{"formula": "cubic SnGe", "sg": "F-43m", "xc": "r²SCAN+rVV10", "bulk modulus B0 [GPa]": 57}
{"formula": "rhombohedral TiRuB3", "sg": "R-3m", "xc": "r2SCAN meta-GGA", "formation energy [eV/atom]": -0.65}
{"formula": "orthorhombic Sr3In", "sg": "Pnma", "xc": "r2SCAN meta-GGA", "formation energy [eV/atom]": -0.32}
{"formula": "rhombohedral HgGa4As4S", "sg": "R3m", "xc": "HSE06 hybrid DFT", "calculated band-gap energy [eV]": 1.03}
{"formula": "orthorhombic Be3SiPS2Cl3", "sg": "I212121", "xc": "an optimally tuned hybrid (PBE-based)", "calculated smallest vertical gap minus fundamental gap at the optimally tuned hybrid level [eV]": 0.10, "optimally tuned αSR [%]": 28.3, "spread of the Wannier function used for tuning [Å²]": 2.42}
{"formula": "monoclinic HgZn3Be8Se12", "sg": "Cm", "xc": "evGW0", "calculated band-gap energy [eV]": 3.60}
{"formula": "hexagonal Mg3BN3", "sg": "P63/mmc", "xc": "HSE06 hybrid DFT", "calculated smallest valence-to-conduction band separation at the same k-point [eV]": 2.59, "crystal density [g/cm^3]": 2.41, "energy relative to competing phases [meV per atom]": 38, "measured": "density 2.4 g/cm³ (hexagonal, Mg3BN3(I), low-pressure phase, calculated from lattice parameters)"}
{"formula": "cubic Ni3IrN(100) surface", "sg": "Pm-3m", "xc": "r2SCAN meta-GGA", "E_surf [J/m^2]": 1.87}
{"formula": "cerussite (PbCO3)", "sg": "Pnma", "case": "(112) surface", "xc": "r2SCAN meta-GGA", "E_surf [J/m^2]": 0.31}
{"formula": "trigonal Mg2Sb4SiI8", "sg": "P3m1", "xc": "HSE06 hybrid DFT", "calculated band-gap energy [eV]": 1.35}
{"formula": "tetragonal W2Ru5BeB2", "sg": "P4/mbm", "xc": "r2SCAN meta-GGA", "net magnetization [μB per atom]": 0.00}
{"formula": "Bi4Ti3O12", "sg": "I-43d", "case": "neutral O vacancy, O-rich", "xc": "r2SCAN meta-GGA", "formation enthalpy [eV]": 4.63}
{"formula": "tetragonal CsHg4(103) surface", "sg": "I4/mmm", "xc": "r2SCAN meta-GGA", "remark": "on (103), next to Cs and Hg", "r2SCAN activation energy for dissociation of adsorbed H2O [eV]": 1.35, "r2SCAN activation energy for H2O dissociation from the gas phase [eV]": 0.92, "H2O dissociation TS energy (r2SCAN) [eV]": 0.92}
{"formula": "monoclinic Ca4Ni3O10", "sg": "P21/c", "xc": "HSE06 hybrid DFT", "calculated smallest valence-to-conduction band separation at the same k-point [eV]": 2.36}
{"formula": "orthorhombic Ca8As2S5", "sg": "Cmc21", "xc": "r²SCANh", "calculated band-gap energy [eV]": 1.58}
{"formula": "BeZn3", "sg": "P63/mmc", "xc": "r²SCAN+rVV10", "bulk modulus B0 [GPa]": 97}